Calculated properties

With r2SCAN+rVV10//rev-vdW-DF2, we obtain for the reaction Al(acac)I* → AlI* + acac* on Al/Cu-terminated θ-CuAl2(101) (acac: acetylacetonate) (remark: this method puts whole depositions too far uphill) a reaction energy with each species adsorbed separately of 0.71 eV. Calculations on the reaction Al-O + H2 → Al-H + H-O of one molecule with one Al-O bond in LaAlO₃ with an amorphous structure (one typical bond, r(Al–O) = 1.76 Å, CN(attacked Al) = 4 O, CN(leaving O) = 2 Al + 1 La, θ at O = 113°, 125° relative to the bond) with r2SCAN+rVV10 (remark: this method missed its lab check on reaction energies; a learned potential made the glass; other bonds change too; the search is unsure in glasses with a metal; the attacked bond doesn't fully break) yield a ΔrE relative to the infinitely separated molecule and glass, negative if exoergic of 1.59 eV. With HSE06-D3(BJ)//r2SCAN+rVV10, we obtain for the etch step *GaBr + HBr(g) → *GaBr-Br + H (on 1 N), where Br is shared with Ga (HBr splitting its H-Br bond; once the site has reacted with 1 HBr) on pristine GaN(10-10) (computational cell spanning 0.99 nm² in the surface plane) (remark: not checked against measurements; other bonds change too; the product isn't quite the equation's) a ΔE_rxn from isolated reactants to product of -2.84 eV. Calculations on the reaction SiH3CH3* → SiH2CH3* + H* on Si-terminated IrSi(011) (axes b < a < c) precovered with 8.9 CH3 per nm² (1.57 nm² of surface per periodic cell) with r2SCAN+rVV10//rev-vdW-DF2 (remark: not checked against measurements; the layer rearranges into a lower form than its reference; the layer has a lower arrangement that the search missed) yield a reaction energy with each species adsorbed separately of -1.30 eV. Calculations on CHNH* → HCN* + H* on Al/Cu-terminated η2-CuAl(001) (axes b < c < a) with optB88-vdW//rev-vdW-DF2 (remark: not checked against measurements) yield a reaction energy with each species adsorbed separately of 0.58 eV. With r2SCAN+rVV10//rev-vdW-DF2, we obtain for the reaction AlH3* + NiCl2* → AlH3Cl* + NiCl* on Al-terminated Ni2Al3(10-11) (remark: this method puts whole depositions too far uphill) a reaction energy with each species adsorbed separately of -0.05 eV. With rev-vdW-DF2, we obtain for the reaction Ta(CH3NCH2)(N(CH3)2)4* → Ta(N(CH3)2)4* + CH3NCH2* on N-terminated ε-TaN(10-11) (remark: this method puts whole depositions too far uphill) a reaction energy with each species adsorbed separately of -2.31 eV. Calculations on the etch step *AsH2 + *AsH → *As + AsH3(g) (AsH3 forming from AsH2 and a neighbouring AsH; once the site has reacted with 3 HF) on pristine GaAs(110) (computational cell spanning 1.35 nm² in the surface plane) with RPBE//r2SCAN+rVV10 (remark: not checked against measurements; the initial surface may have a lower form; the product's form varies between like surfaces; the reference surface relaxed to a lower form) yield a reaction energy E_rxn with the separated products as the final state of 0.17 eV and a ΔE_rxn to the adsorbed (pre-desorption) products of -0.15 eV. With optB88-vdW//rev-vdW-DF2, we obtain for HCOOH* → HCOO* + H* on Ru(0001) with 3.1 nm⁻² of preadsorbed N,N'-dimethylacetamidinate (1.59 nm² cell, Me-amd: N,N'-dimethylacetamidinate) (remark: not checked against measurements) a reaction energy with each species adsorbed separately of -0.95 eV. With r2SCAN+rVV10//rev-vdW-DF2, we obtain for the surface reaction SiBr₂Cl₂(a) → SiBrCl₂(a) + Br(a) on the Si termination of HfSi(210) (unit cell axes b < c < a) (remark: not checked against measurements) a reaction energy with each species adsorbed separately of -2.26 eV. Calculations on the elementary step SiFCH₃* → CH₃* + SiF* on CoSi₂(110) with mixed Co/Si termination with rev-vdW-DF2 (remark: not checked against measurements) yield a reaction energy with each species adsorbed separately of -0.13 eV. Calculations on the reaction O-H* + ScCp3 → O-Sc(C5H5)2* + CpH (first ligand exchange) on α-cristobalite SiO2(101) with 4.9 single silanols per nm² (1.63 nm² cell) with r2SCAN+rVV10 (remark: not checked against measurements) yield a reaction energy after byproduct desorption, relative to the separated reactants of -1.08 eV, an overall reaction energy at the most favourable site found (isolated reactants → isolated products) of -1.30 eV, a relative energy of the adsorbed product state before desorption (separated reactants = 0) of -1.66 eV and an energy required to desorb the gaseous product of 0.58 eV. Calculations on the reaction N-SiHCl2* + NH2 → N-SiHCl(NH2)* + Cl (ligand's substitution by a radical; following N-H* + SiHCl3 → N-SiHCl2* + HCl; the grafted Si is bonded to one NH of the surface) on β-Si₃N₄(0001) terminated with 6.0 NH₂ and 6.0 NH groups per nm² (cell cross-section 1.50 nm² parallel to the surface) with HSE06-D3(BJ)//r2SCAN+rVV10 with a ωB97M-V cluster correction (remark: not checked against measurements) yield a net reaction energy including product desorption, from separated reactants to separated products of 0.09 eV. Calculations on the reaction PH3(g) → PH2* + H* (dissociative adsorption; PH2 goes to the In rest atom and H to the In adatom) at an adatom and the nearest rest atom (bare In and bare In) on InN(0001)-(2×2)-In_ad, clean surface (cell cross-section 1.30 nm² parallel to the surface) with HSE06-D3(BJ)//r2SCAN+rVV10 (remark: not checked against measurements; its electronic state is in doubt) yield an energy of reaction, from isolated reactants to product of -1.51 eV. With optB88-vdW//rev-vdW-DF2, we obtain for the reaction RuCl(CO)2* → RuCl(CO)* + CO* on Al/Ru-terminated RuAl(110) (remark: this method puts whole depositions too far uphill) a reaction energy with each species adsorbed separately of -0.18 eV. Calculations on the reaction Ti(N(CH3)2)2Cl2* + SiCl3* → Ti(N(CH3)2)2Cl* + SiCl4* on Si/Ti-terminated Ti5Si3(0001) with rev-vdW-DF2 (remark: this method puts whole depositions too far uphill; the program warned about an electronic state) yield a reaction energy with each species adsorbed separately of 1.07 eV. Calculations on the reaction SiBr2* → SiBr* + Br* on Si-terminated ZrSi2(021) (axes c < a < b) with r2SCAN+rVV10//rev-vdW-DF2 (remark: not checked against measurements) yield a reaction energy with each species adsorbed separately of -1.02 eV. With rev-vdW-DF2//r2SCAN+rVV10, we obtain for the ligand transfer O* + SiF4 → O-SiF3* + F*, which hands F to a top Mg atom (originally bonded to 5 O) on clean MgO(100) surface (simulation cell with a 1.41 nm² cross-section parallel to the surface) (remark: not checked against measurements; includes a rearrangement of the surface) a reaction energy referenced to the separated reactants of 0.25 eV. Calculations on the surface reaction SiCl₂F_ads → SiClF_ads + Cl_ads on tetragonal MoSi₂(110) terminated by both Mo and Si atoms with RPBE//rev-vdW-DF2 (remark: not checked against measurements) yield a reaction energy with each species adsorbed separately of -0.24 eV. Calculations on the etch step HCl(g) → Cl (on 2 La) + H (on 1 O), with the surface's La-O formed (HCl splitting its H-Cl bond, starting over La and O) on bare hexagonal La2O3(0001) (1.20 nm² cell) with HSE06-D3(BJ)//r2SCAN+rVV10 (remark: not checked against measurements) yield a ΔE_rxn from isolated reactants to product of -2.10 eV. Calculations on the etch step (*Br)2(*PH)GaBr → the surface without it + GaBr3(g) (GaBr3 leaving; once the site has reacted with 3 HBr) on clean GaP(110) surface (simulation cell with a 1.25 nm² cross-section parallel to the surface) with RPBE//r2SCAN+rVV10 (remark: not checked against measurements) yield a reaction energy with the separated products as the final state of 0.29 eV. With r2SCAN+rVV10, we obtain for the etch step *OH + *OH → *O + H2O(g) (H2O forming from OH and a neighbouring OH; once the site has reacted with 2 HBr) on clean NiO(100) surface (simulation cell with a 1.38 nm² cross-section parallel to the surface) (remark: not checked against measurements; no Hubbard U; other bonds change too; the initial surface may have a lower form) a reaction energy with the separated products as the final state of 1.18 eV. Calculations on the reaction Si-N + HBr → Si-Br + H-N of one molecule with one Si-N bond in silicon-rich amorphous SiN:H containing 13 at.% hydrogen (modeled as Si₅₂N₅₆H₁₆) (3-bond average, typical sites) with rev-vdW-DF2 on r2SCAN+rVV10 geometries (remark: the same calculation in r2SCAN+rVV10 missed its lab check on reaction energies; the glass is a bond-switching model; many such bonds gave no path; at some sites the attacked bond doesn't fully break) yield a ΔrE relative to the infinitely separated molecule and glass, negative if exoergic of 0.15 eV. With RPBE//rev-vdW-DF2, we obtain for the fragmentation of adsorbed SiBr₃N(CH₃)₂ into N(CH₃)₂ and SiBr₃ adspecies on Si-terminated Mo₅Si₃(110) (remark: not checked against measurements) a reaction energy with each species adsorbed separately of -0.31 eV.